Calculated properties

shorted capacitor of tetragonal (P42/nmc) Hf0.5Zr0.5O2 (100) between RuAl(110) electrodes, 8 cation planes thick, ordered alloy, clamped to the polar phase's lattice, pseudocubic indices, fourfold axis in the plane along the polar phase's long axis, CsCl-type RuAl strained to fit the film, abrupt single-domain model; r2SCAN+rVV10 (remark: not checked against measurements); algebraically smaller principal strain of the electrode made commensurate with the film (compression negative): 1.6 %; first principal strain ε1 of the electrode lattice-matched to the film (tension positive): 3.4 %
interstitial F in amorphous In-Ga-Zn oxide (In:Ga:Zn = 2:1:3), mean over sites; HISS (remark: a learned potential made the glass; not checked against measurements; a lower hop is often missed; one hop doesn't show how mobile it is); lowest Em for one F hop, q = -1: 1.00 eV
a-InGaZnO4 obtained at a quenching rate of 3 K ps⁻¹, O atom (bonded to 1 In, 1 Ga and 1 Zn; 3.64 Å from the defect) at an O vacancy (charge +2; the missing O was bonded to 2 In and 2 Zn; nearest metals Zn at 2.1 Å, In at 2.2 Å, In at 2.3 Å, Zn at 2.5 Å and Ga at 2.7 Å); LAK on r2SCAN geometries (remark: such values missed their lab check; a learned potential made the glass; includes a lasting rearrangement of the glass); nuclear quadrupole coupling constant C_Q of ¹⁷O: 3.42 MHz
c-Si, (Au_{Si} + Mn_{i}) complex, charge +1, spin 3/2, about C3v symmetry, nucleus: Si with 4 Si at 2.34 to 2.42 Å and 1 Mn at 2.51 Å, 2.51 Å from the atom with the most spin, mean of 3 alike; DFT-HSE06 (remark: may be spin-contaminated; sensitive to the k-mesh; the isotropic part lacks core polarization); ²⁹Si A-tensor principal component of least magnitude: 0.50 MHz; middle principal silicon-29 HFC value by magnitude: 0.64 MHz; ²⁹Si principal hyperfine coupling constant of largest magnitude: 5.94 MHz